Calculated properties

When AgBa2 (space group #166) is calculated with DFT-PBEsol (remark: without LO-TO splitting), the highest Γ-point phonon frequency is 94 1/cm. When In2Ti3Mg3 (space group #38) is calculated with PET-OMat-S (machine-learned potential) (remark: without LO-TO splitting), the highest Γ-point phonon frequency is 282 1/cm. When NbSi4GeC4 (space group #8) is calculated with DFT (r2SCAN) (remark: without LO-TO splitting), the highest Γ-point phonon frequency is 833 1/cm. We ran hybrid DFT (HSE06) on Mg2Zn (space group #140) (remark: without LO-TO splitting) and found that its highest Γ-point phonon frequency is 244 1/cm.